First-principles data

Q: What does PBEsol give for a calcium-on-magnesium substitution (Ca_Mg) in Zn2MgS2Te in No. 44 (1 in 5)?
A: The substitutional energy is -0.72 eV.

Task: estimate the r2SCAN result for a scandium-on-titanium substitution (Sc_Ti) in TiCuAg2S4 in No. 121 (1 in 4).
Answer: substitutional energy 0.10 eV

Task: estimate the MACE-MPA-0 (machine-learned potential) result for a magnesium-on-aluminum substitution (Mg_Al) in MAX-phase AlTi2N (1 in 8).
Answer: substitutional energy 1.18 eV

Task: estimate the r2SCAN result for a germanium-on-silver substitution (Ge_Ag) (site 1 of 2) in Ag3PS4 in No. 31 (1 in 12).
Answer: substitutional energy 1.50 eV